DFT results

crystal	symmetry	system	method	remark	result
Cs2AlF5	P4/mmm	Si substituting for Al, 1 in 4	LDA	doubtful: it includes the strain energy of another functional's geometry	ΔE_sub 4.26 eV
(001)-oriented Cr2Ta2C3 surface	No. 12	9.7 Å film	PBEsol+SOC	-	workfunction 4.31 eV